r2SCAN+rVV10 run on SbTe₃ (10-17) in #166 finished: surface energy = 0.37 J/m2
r2SCAN+rVV10 run on AgInSiSe₄ (121) in #82 (remark: may be polar) finished: surface energy = 0.68 J/m2
DFT (r2SCAN) run on NaTaNb2O5F6 in C2/c, (101) surface finished: surface energy = 0.37 J/m2
r2SCAN+rVV10 run on Cs₄Na₂Y₂(O₂)F₁₀ (100) in #69 finished: surface energy = 0.42 J/m2
r2SCAN+rVV10 run on Tl₂SiF₆ (0001) in #186 finished: surface energy = 0.23 J/m2
DFT (r2SCAN) run on MgGaF3 in Pm-3m, (100) surface finished: surface energy = 0.34 J/m2
DFT (r2SCAN) run on Sc5SiSe4 in I4/m, (001) surface finished: surface energy = 0.61 J/m2
DFT (r2SCAN) run on Lu₃Ga₂Al₃O₁₂ garnet (110) finished: surface energy = 2.13 J/m2
DFT (PBEsol) run on HfZnGa₂ (211) in #123 finished: surface energy = 1.55 J/m2
DFT (r2SCAN) run on AgCd₃ (30-31) in #194 finished: surface energy = 0.69 J/m2
r2SCAN+rVV10 run on AlN in Fm-3m, (100) surface finished: surface energy = 1.80 J/m2
DFT (r2SCAN) run on CoRu₃Ga₄ (110) in #229 finished: surface energy = 1.77 J/m2